Calculated properties

Crystal	Space group	Case	Method	Result
Y-Pd-Cu compound YPd₆Cu₆	C2/m, monoclinic	neutral Cu vacancy (site 1 of 2), 26-atom supercell, elemental reference states	r²SCAN+D3(BJ)	formation energy 1.37 eV
B20 PdAl	-	Cr substitutional on Al, 1 in every 16 substituted	GGA-PBEsol	lattice constant a 4.854 Å; mean distance from the doped site to its 7 nearest neighbours 2.642 Å; change in volume per atom 0.197 %
Cr-Ir compound Cr₃Ir	Pm3̄n, cubic	Li substitutional on Ir, 1 in every 8 substituted	r²SCAN-L	substitution energy 1.67 eV
Mg-La-Al compound MgLa₂Al₇	P4̄m2, tetragonal	Cd substitutional on Al (site 1 of 5), 1 in every 28 substituted	r²SCAN+SOC	substitution energy -0.14 eV